## o-hafnium oxide [Pca2_1], (Si(Hf) + Si(Hf)) complex, charge -1, spin 1/2, about C1 symmetry, nucleus: O with 1 Si at 1.67 Å and 2 Hf at 2.05 to 2.24 Å, 1.67 Å from the atom with the most spin
HSE06 hybrid DFT results
remark: this charge is never the stable one; the electron may be partly the host's own; the sign means little, as η is near 1
oxygen-17 quadrupole coupling constant (QCC): 3.61 MHz
electric field gradient asymmetry parameter: 0.94

## baddeleyite (zirconia), (Ca(Zr) + Ti(Zr)) complex, charge -1, spin 1/2, about C1 symmetry, nucleus: O with 3 Zr at 2.05 to 2.18 Å, 2.76 Å from the atom with the most spin
r²SCAN on HSE06 geometries results
remark: this charge is never the stable one
oxygen-17 quadrupole coupling constant (QCC): -0.50 MHz
spin-up minus spin-down electron count in the atom's Voronoi cell: 0.021 electrons